First-principles data

DFT-r2SCAN gives Sn2Cu2ScLa (space group P-3m1, No. 164) an interband part of Im ε(ω) at a photon energy of 3 eV of 11 and an interband part of Im ε(ω) at a photon energy of 5 eV of 9.6. DFT-r2SCAN gives La3GaC (space group C2/m) an elastic stiffness constant C$_{11}$ of 76.2 GPa, an elastic stiffness constant C$_{12}$ of 31.1 GPa, an elastic stiffness constant C$_{13}$ of 34.5 GPa, an elastic stiffness constant C$_{22}$ of 59.1 GPa, an elastic stiffness constant C$_{23}$ of 22.0 GPa and an elastic stiffness constant C$_{33}$ of 45.8 GPa. DFT-r2SCAN gives orthorhombic BaCuSn$_{2}$S$_{4}$ (space group Cmcm) a density of states at the Fermi energy including spin-orbit interaction of 0.28 per eV per atom. DFT-r2SCAN predicts that rhombohedral ordered Hf$_{0.75}$Zr$_{0.25}$Co (space group R$\bar{3}$m) has an EFG tensor eigenvalue V$_{zz}$ for Zr of -0.19 ×10²¹ V/m², an electric field gradient asymmetry η at the zirconium nucleus of 0.00, a magnitude of e²qQ/h at the Zr site of 0.824 MHz and a maximum zirconium nuclear quadrupole resonance (NQR) frequency of 0.247 MHz. DFT-r2SCAN predicts that monoclinic Ni$_{3}$Cu$_{2}$Ga$_{2}$ (space group C2/m) has a volume of 11.7 A^3/atom. DFT-r2SCAN gives monoclinic Bi$_{7}$Ir$_{3}$O$_{18}$ (space group Cm) an elastic stiffness constant C$_{46}$ of 5.1 GPa. DFT-r2SCAN predicts that tetragonal Ti$_{3}$Mo$_{2}$In (space group P4/mmm) has a d$_{NN}$(Ti–Mo) of 2.66 Å and a d$_{NN}$(Ti–In) of 2.97 Å. r2SCAN+U predicts that monoclinic Y$_{2}$CoPdO$_{6}$ (space group P2$_{1}$/c) has a paramagnetic Curie–Weiss temperature of -1.9 K. DFT-r2SCAN predicts that tetragonal TaWRh$_{6}$ (space group P4/mmm) has a bare Drude plasma energy of 5.35 eV, a first (lowest) plasmon energy of 9.96 eV, a solar-weighted absorptance of an optically thick sample of 36 %, a fraction of daylight transmitted by a 10-nm-thick film of 8 %, a width of the energy range where the principal components of Re ε differ in sign of 0.00 eV and an absorptive part ε$_{2}$ of the interband dielectric function averaged from 800 to 2500 nm of 36. DFT-r2SCAN predicts that hexagonal Zr$_{6}$PdAs$_{2}$ (space group P$\bar{6}$2m) has an interband part of Im ε(ω) at a photon energy of 3 eV of 13 and an interband part of Im ε(ω) at a photon energy of 5 eV of 11. DFT-r2SCAN predicts that tetragonal Co$_{2}$Pd$_{9}$Au (space group P4/mmm) has a heat of formation of -0.02 eV atom⁻¹. r2SCAN with spin–orbit coupling gives triclinic ordered Ga$_{0.5}$Al$_{1.5}$O$_{3}$ (space group P$\bar{1}$) a spin splitting ΔE$_{VB}$ of 0.00 meV, a valence-band spin-splitting strength α$_{v}$ of 0.00 eV Å, a conduction-band spin splitting of 0.00 meV and a coefficient α of the linear-in-k spin splitting in the conduction band of 0.00 eV Å.